DFT results

formula	symmetry	system	theory	remark	result
CaMgAgAu	Cm	-	r2SCAN+D3(BJ)	-	density of states within about 0.4 eV of the Fermi energy 0.434 states/eV per atom
BaSrTa4O12	P2/m	-	DFT-PBEsol	-	average high-frequency dielectric constant 4.883; long-wavelength refractive index n_∞ averaged over polarisation directions 2.210
Ta2WAl	P4/mmm	-	PET-OMAD-S (machine-learned potential)	-	E_form -0.15 eV atom⁻¹
YPd2In	P63/mmc	P = 9 GPa	DFT-PBEsol	-	cell volume per atom 18.4 A^3/atom
Au2BrI	P-421m	+1% uniaxial strain along [110]	HSE06+D3(BJ)	doubtful: it relaxed to a cell whose proportions differ from the given one's by over 8%	calculated band gap E_g 2.68 eV
Mg2Al2Se3Te2	P-3m1	-	DFT (LDA)	-	cell volume per atom 24.9 A^3/atom
CaNiGeH	P4/nmm	-	DFT-PBEsol	-	bulk resistivity at room temperature 23.0 μΩ·cm
ScAlO3	P21/m	-	optB88-vdW	-	calculated band gap E_g 4.80 eV
RbCdTlCl6	P312	-	rev-vdW-DF2	-	electron effective mass 0.78 m0
Rb2In2PbSn	P4mm	+3.6% shear strain between [001] and [110]	hybrid DFT (HSE06)	-	calculated band gap E_g 0.00 eV
Au2B	Pnnm	-	hybrid DFT (HSE06)	-	E_form 0.60 eV atom⁻¹
HfIr2Si2	I4/mmm	-	hybrid DFT (HSE06)	-	density of states within about 0.2 eV of the Fermi energy 0.260 states/eV per atom